| Compound | Case | Theory | Remark | Energy change on adsorption of the intact molecule (negative if bound) [eV] |
|---|---|---|---|---|
| bare W(110) | Mo(CO)6 adsorbed on a full inhibitor layer of benzotriazole (bound by benzotriazole → C6H5N3*; 2.0 per nm²), 1.48 nm² cell | r²SCAN+rVV10 | not checked against measurements | -0.62 |
| amorphous SiO2 with 4.1 OH/nm² | tricarbonyl(2,3-dimethylbutadiene)ruthenium adsorbed on a full inhibitor layer of (dimethylamino)trimethylsilane (bound by SiMe3(NMe2) + H* → SiC3H9* + C2H7N; 2.8 per nm²), 1.45 nm² periodic slab model | optB88-vdW//r²SCAN+rVV10 | not checked against measurements; one patch of a glass that a learned potential made; the slab has a lower form | -0.77 |
| amorphous Al2O3 with 7.2 OH/nm² | tricarbonyl(trimethylenemethane)ruthenium adsorbed on a full inhibitor layer of (dimethylamino)trimethylsilane (bound by SiMe3(NMe2) + H* → SiC3H9* + C2H7N; 2.7 per nm²), 1.11 nm² periodic slab model | optB88-vdW//r²SCAN+rVV10 | not checked against measurements; one patch of a glass that a learned potential made; the slab has a lower form | -0.86 |
| amorphous HfO2 with 6.7 OH/nm² | p-toluidine adsorbed, 1.19 nm² periodic slab model | r²SCAN+rVV10 | not checked against measurements; one patch of a glass that a learned potential made | -1.54 |
| hydroxylated monoclinic ZrO2(-111), with 4.5 bridging OH per nm² | tetrakis(dimethylamido)hafnium adsorbed on a full inhibitor layer of bis(dimethylamino)dimethylsilane (bound by SiMe2(NMe2)2 + H* → SiC4H12N* + C2H7N; 2.3 per nm²), 1.33 nm² cell | rev-vdW-DF2//r²SCAN+rVV10 | not checked against measurements; the reference layer relaxed to a lower form | -0.47 |
| bare molybdenum(110) | H2O adsorbed on a full inhibitor layer of acetic acid (bound by AcOH → C2H3O* + O* + ½ H2; 3.9 per nm²), 1.54 nm² periodic slab model | optB88-vdW//r²SCAN+rVV10 | r2SCAN+rVV10 missed its lab check on layers' densities and losses | -0.49 |
| H-passivated Ge(100)-2×1 with each dimer atom bonded to one H | Ge2H6 adsorbed, 1.28 nm² periodic slab model | HSE06-D3(BJ)//r²SCAN+rVV10 | not checked against measurements | -0.57 |
| bare ruthenium(0001) | tetrakis(dimethylamido)hafnium adsorbed on a full inhibitor layer of (dimethylamino)trimethylsilane (bound by SiMe3(NMe2) → SiC5H14N* + ½ H2; 1.9 per nm²), 1.57 nm² periodic slab model | rev-vdW-DF2//r²SCAN+rVV10 | not checked against measurements | -0.58 |
| amorphous Si3N4 with 4.3 NH2 and 4.3 NH per nm², carrying the product of N-H* + Ru(C6H6)(chd) → N-Ru(C6H6)(chd·H)* | H2 adsorbed, 1.16 nm² periodic slab model | HSE06-D3(BJ)//r²SCAN+rVV10 | not checked against measurements; one patch of a glass that a learned potential made; the precursor's own reaction is doubtful; the slab has a lower form | -0.16 |
| bare TiN(100) | bis(ethylcyclopentadienyl)ruthenium adsorbed on a full inhibitor layer of HCOOH (bound by HCOOH → CHO2* + ½ H2; 5.6 per nm²), less one molecule per cell,, 1.78 nm² cell | r²SCAN+rVV10 | not checked against measurements | -0.97 |
| model native oxide of W: a-WO3, 4.1 OH nm⁻² | MoO2Cl2 adsorbed on a full inhibitor layer of bis(dimethylamino)dimethylsilane (bound by SiMe2(NMe2)2 + 2 H* → SiC4H13N* + C2H7N; 2.0 per nm²), 1.46 nm² periodic slab model | ωB97M-V//r²SCAN+rVV10 | not checked against measurements; one patch of a glass that a learned potential made; other bonds change too | -0.92 |
| amorphous TiO2 with 4.1 OH/nm² | H2 adsorbed on a full inhibitor layer of trimethoxy(propyl)silane (bound by Si(nPr)(OMe)3 + H* → SiC5H13O2* + CH4O; 2.0 per nm²), 1.46 nm² periodic slab model | rev-vdW-DF2//r²SCAN+rVV10 | r2SCAN+rVV10 missed its lab check on layers' densities and losses; one patch of a glass that a learned potential made | -0.06 |